DFT results

Calculations on Sc2MoAg (No. 123) with r2SCAN meta-GGA yield a reflectance (λ = 450 nm) of 49 %, a reflectance (λ = 550 nm) of 50 %, a reflectance (λ = 633 nm) of 55 % and a reflectance (λ = 650 nm) of 55 %.
With r2SCAN meta-GGA, we obtain for TiV3W2 (No. 164) a reflectance (λ = 450 nm) of 57 %, a reflectance (λ = 550 nm) of 61 %, a reflectance (λ = 633 nm) of 60 % and a reflectance (λ = 650 nm) of 61 %.